- ScVO3 [R-3], (11-20) surface: r2SCAN surface energy 1.50 J/m2